compound, symmetry, system, method, mean Fermi velocity [×10⁵ m/s]
HfCo2Si2, I4/mmm, r2SCAN structure, r²SCAN, 5.32